DFT results

crystal, symmetry, system, functional, remark, result
amorphous Al2O3 with 7.2 F per nm², -, "reaction Al* + 3 F* + 3 SiI4(g) → Al vacancy + AlI3(g) + 3 SiFI3(g) at a top Al atom (originally bonded to 2 O and 2 F), 1.11 nm² cell", RPBE//r2SCAN+rVV10, "r2SCAN+rVV10 missed its lab check on which materials etch; one patch of a glass that a learned potential made; the surface is metastable, as it has a lower form", "overall reaction energy, normalized per atom removed 1.13 eV"
H₂O₂ + GeH₃(GeH₃) → H₂O + GeH₂(OH)(GeH₃) (in water), -, "pure water as a continuum only, non-dissociated solutes at 1 mol/L", r2SCAN-D4/SMD//B3LYP-D4, checked against only a few measurements, Gibbs free energy of reaction at 25 °C -349.3 kJ mol⁻¹
bond scission of adsorbed CH₃NH that gives CH₂NH* and H* on nickel (111), -, -, harmonic transition-state theory on r2SCAN+rVV10//rev-vdW-DF2, the same calculation in rev-vdW-DF2 missed its lab check on barriers, "log10 of the forward rate coefficient in s⁻¹ at 200 °C 6.7; log10 of the forward rate coefficient in s⁻¹ at 300 °C 7.8; log10 of the forward rate coefficient in s⁻¹ at 400 °C 8.5; lg(k_rev/s⁻¹) at 300 °C, site-normalised, unit coverages 6.9"
monoclinic hafnium dioxide, No. 14, "Zr_Hf, lowest-energy configuration for each charge state", HSE, the supercell may bias an open shell's anisotropy; not checked against measurements, "CTL (0/-1) referenced to the valence band edge, cell volume changed hydrostatically by -1.5% 5.643 eV; CTL (0/-1) referenced to the valence band edge, cell volume changed hydrostatically by +1.5% 5.529 eV; thermodynamic transition level ε(0/-1) relative to the valence band maximum under -2% biaxial strain in the (001) plane 5.724 eV; thermodynamic transition level ε(0/-1) relative to the valence band maximum under +2% biaxial strain in the (001) plane 5.459 eV; defect level E(0/-1) − E_v, uniaxially stressed along [100] to -1% strain 5.642 eV; defect level E(0/-1) − E_v, uniaxially stressed along [100] to +1% strain 5.512 eV"
wurtzite Al₀.₈₃Sc₀.₁₇N with 12.5% La on the cation sublattice, -, "fully relaxed, single Al₃₄Sc₈La₆N₄₈ SQS", HSE, the same calculation in r2SCAN+rVV10 missed its lab check, thickness coupling coefficient kt² 12.5 %
"In-Ga-Zn oxide (amorphous, 3:2:1 metal atomic ratio)", -, "In atom (bonded to 5 O at 2.03 to 2.27 Å), undefected host, quenched structure no. 2", HSE06 on r2SCAN geometries, "such values missed their lab check, which had only other elements; a learned potential made the glass", ¹¹⁵In C_Q 131 MHz
molybdenum, No. 229, La_Mo, RPBE + defect scattering theory, -, "residual resistivity increase per at.% of defects, dilute limit 5.30 μΩ cm per at.%"
reaction CH4* → CH3* + H* on Al-terminated RuAl(100) precovered with 5.6 CH3 per nm², -, surface cell area 1.07 nm², harmonic transition-state theory on r2SCAN+rVV10//rev-vdW-DF2, "the same calculation in rev-vdW-DF2 missed its lab check on clean surfaces' barriers; the layer rearranges into a higher form than its reference, and a lower one may exist", "lg(k_rev/s⁻¹) at 300 °C, site-normalised, unit coverages 3.2"
amorphous SiO₂ with 4.1 OH per 100 Å² of surface, -, "reaction O-H* + Hf(OiPr)4 → O-Hf(OiPr)3* + iPrOH (Hf(OiPr)4 = tetraisopropoxohafnium) at a full inhibitor layer of bis(dimethylamino)dimethylsilane (bound by SiMe2(NMe2)2 + H* → SiC4H12N* + C2H7N; 2.1 per nm²), 1.45 nm² supercell", r2SCAN+rVV10, not checked against measurements; one patch of a glass that a learned potential made; the slab has a lower form, ΔE_r for forming the adsorbed products from the non-interacting reactants -0.90 eV
perovskite SrTiO3 with 1 Hf for Ti in 4 formula units, -, "(111) film at +2% biaxial strain, space group P1, pseudocubic axes a ≤ b ≤ c", PBEsol on r2SCAN+rVV10 geometries, not checked against measurements; for one orientation of the dopants, average a-axis dynamical effective charge of titanium 6.27 e; average Born effective charge of Ti along the b axis 6.34 e; mean Born effective charge Z*_cc of Ti 6.03 e; average a-axis dynamical effective charge of oxygen -2.94 e; average Born effective charge of O along the b axis -2.96 e; mean Born effective charge Z*_cc of O -2.90 e
gas-phase formation of Hf(NH₂NH)I₃ and HI from HfI₄ and N₂H₄ by protonolysis, -, -, PW6B95-D3(BJ)//ωB97X-D3(BJ), the same calculation in ωB97M-V missed its lab check on transition metals' reaction enthalpies, H(products) − H(reactants) at 298 K 4.5 kJ mol⁻¹
adsorbate-free Ru(0001), -, "C atom (bonded to 3 H and C) of intact adsorbed Pt(MeCp)Me3, adsorbed at a surface density of 0.99 × 10¹⁴ per cm²", PBEsol ΔSCF on r2SCAN+rVV10 geometries, "its lab check passed, but had no case like this; partly dissociated, with a bond stretched by over 18%; at best metastable, as a reacted form is lower", "C 1s binding energy (referenced to the Fermi level, calibrated to one measured line) 284.91 eV"